Q: What does LAK on r2SCAN geometries give for a Zn atom (bonded to 4 O at 1.95 to 2.11 Å) in amorphous GaZnO_x (Ga/Zn = 2/1) (sample 5, generated by quenching, no defect introduced) (remark: such values missed their lab check; a learned potential made the glass)?
A: The ⁶⁷Zn NQCC (C_Q) is 25.4 MHz.

Task: estimate the r²SCAN result for an O atom (bonded to 2 In and 1 Zn; 3.38 Å from the defect) at interstitial H (charge -1; as H on metal; nearest metals Ga at 1.7 Å, Zn at 1.9 Å, Zn at 2.6 Å, Ga at 3.1 Å and Ga at 3.3 Å) in amorphous In-Ga-Zn oxide (In:Ga:Zn = 1:4:1) (remark: not checked against measurements; a learned potential made the glass; usually not the lowest form at this charge; without the cell's charged background, about 0.2 eV higher per unit of positive charge; with the core hole its sign may differ).
Answer: O 1s binding energy shift without final-state effects, relative to the O average in the defect-free film -0.47 eV and initial-state contribution to the O 1s binding energy shift, referenced to the same atom with no defect present -0.07 eV

Task: estimate the ωB97M-V/SMD//B3LYP-D4 result for the third transition state in the aqueous cleavage of the W-O bond of WO2(OH)-OWO2OH (a cluster model of WO3) by oxalic acid (3 further explicit waters, etchant at 1 mol/L, a path on which the metal first binds the new group; at this point: W-O breaks).
Answer: Wiberg index of the scissile W–O bond to the leaving group 0.04, IAO partial charge of the central W 2.09 e and partial charge on the leaving oxygen from intrinsic atomic orbital analysis -0.68 e

Task: estimate the r2SCAN with a full core hole result for an O atom (neighbours Ga at 1.84 Å (which has 4 O), Ga at 1.87 Å (4 O), In at 2.15 Å (5 O)) in amorphous In-Ga-Zn-O (In:Ga:Zn = 1:3:2) (defect-free, melt-quenched sample 6, broadened by 1 eV, energy scale aligned to the experimental peak of ZnO) (remark: not checked against measurements; a learned potential made the glass).
Answer: O K-edge absorption cross section at the 1st of 2 peaks 1.18 Mb and O K-edge XANES peak height (absolute cross section, 2nd of 2 peaks) 1.07 Mb

Q: What does rev-vdW-DF2 give for the dissociation of adsorbed Ta(CH3OH)(CH3O)3(NH2) to adsorbed Ta(CH3O)3(NH2) and CH3OH on N-terminated ε-TaN(10-11)?
A: The Ta-O separation at the saddle point for the dissociating bond is 2.79 Å, the transition-state imaginary-mode wavenumber with immobile slab atoms, sign dropped is 79 cm^-1, the transition-state net Bader charge of the adsorbate is -0.30 e and the ZPE difference between transition state and initial state is -0.04 eV.

Q: What does r2SCAN+rVV10 give for a shorted capacitor of polar (Pca21) ZrO2 (001) between Mo(110) electrodes (8 cation planes thick, bcc Mo strained to fit the film, abrupt single-domain model, polarization counted from cubic fluorite, polarized from bottom to top, with one O moved from the film's outermost layer into the electrode at the top interface, one per 80 Å², neutral cell, planes counted from the interface that the polarization points away from) (remark: not checked against measurements)?
A: The defect-induced band shift in cation layer 7 with respect to the Fermi level is 0.07 eV and the defect-induced band shift in cation layer 8 with respect to the Fermi level is 0.05 eV.

Task: estimate the HSE06 result for C on O's site with added H near the interface of amorphous SiO2 on amorphous InGaZnO4 (model 2) (3.4 Å into the amorphous InGaZnO4 from interface 2) (remark: one site in one model; one charge is only metastable; the glass itself may hold the carrier; the passivant doesn't stay bonded at the defect; includes a wider rearrangement of the stack; an unsure charge correction; its depth differs with its charge; this method missed its lab check).
Answer: defect level (+5/+3) above E_V of a-InGaZnO4 2.96 eV

Task: estimate the rev-vdW-DF2 result for an ordered monolayer of the alkyne C12H5F17 (Ge-H* + R-C≡CH → Ge-CH=CHR*, R = 1H,1H,2H,2H-perfluorodecyl) on Ge(111) with every atop Ge site capped by one H atom (packing density 2.41 molecules/nm², 1 per supercell) (remark: this kind of calculation missed its lab check; such changes were mostly too negative).
Answer: work function shift ΔΦ on coating (vacuum-level step, excluding band bending) 0.63 eV

Q: What does HSE06 give for a Se substitutional neighboring a Te substitutional (Se_Si–Te_Si) in silicon (Si) (ground-state structure at each charge state q)?
A: The trace of the relaxation volume tensor for q = +2, E_F at the VBM is 18.2 Å^3, the defect relaxation volume in charge state +2 at E_F = E_CBM is 12.5 Å^3, the biaxial strain coefficient of the formation energy ((001) plane, tensile strain positive) in charge state +2, Fermi energy at the valence-band maximum is -140 meV/%, the strain derivative of the defect formation energy for uniaxial stress along [110] (tensile strain positive), charge state +2, E_F at the VBM, minimum over defect orientations is -103 meV/% and the formation energy change per unit tensile strain under [110] uniaxial stress, highest value over orientations, q = +2, E_F at the valence band maximum is -27 meV/%.

Q: What does ωB97M-V without VV10//ωB97X-D3(BJ) give for gaseous Y(NH2)(NMe2)2 (name: amidobis(dimethylamido)yttrium)?
A: The magnitude of the dipole moment is 0.06 D.

Task: estimate the optB86b-vdW on r2SCAN geometries result for vacancy-mediated La diffusion in Mo3Al intermetallic [Pm-3n] (occupying the Mo lattice site, associated with a missing Mo atom) (remark: not checked against measurements).
Answer: vacancy–solute binding energy, positive for attraction 2.82 eV

Task: estimate the r2SCAN on r2SCAN+rVV10 geometries result for a C atom (in C8H19N2OW; bonded to 3 H and C; one of 6 alike) of the adsorbed product of the step O-W(NtBu)2(NMe2)* + H2O → O-W(NtBu)2(OH)* + HNMe2 (earlier: W(NtBu)2(NMe2)2 binds at O-H and loses NMe2 as HNMe2) on hydroxylated monoclinic HfO2(-111), with 2.3 terminal OH and 2.3 bridging OH per nm² (coverage 0.76 per nm²) (remark: the product may have lower forms).
Answer: ground-state q_Bader(C) -0.02 e, Bader charge of C with the core hole (hole charge included) -1.11 e, core-hole-induced increase in the adsorbate's Bader electron count (overestimates CT) 0.17 and range of initial-state C 1s core-level shifts among like atoms (max − min) 0.58 eV